crystal	space group	functional	result
Co4HfZrSi4	Cmmm, No. 65	DFT-PBE	average volume per atom 13.5 Å³ per atom
GeC	P3m1, No. 156	HSE03	calculated smallest direct gap 4.018 eV